DFT results

BaNb₂F₆ [No. 162] / PBEsol+DMFT / calculated energy band gap 0.00 eV
LaHgHfBi₃ [No. 11] / PBEsol / calculated energy band gap 0.00 eV